{"formula": "Al2 Ga1 Ni1 Rh2 Ti3", "sg": "Amm2", "case": "point defect V_{Rh}⁰, 27 atoms per supercell", "xc": "r²SCAN+rVV10", "density of states N(E) averaged over approximately EF ± 0.4 eV [states/eV per atom]": 0.604}
{"formula": "Mo2GaC MAX phase", "sg": "P63/mmc", "case": "point defect Sb_{Mo}, 1/16 substitution", "xc": "r²SCAN+SOC", "density of states N(E) averaged over approximately EF ± 0.4 eV [states/eV per atom]": 0.573}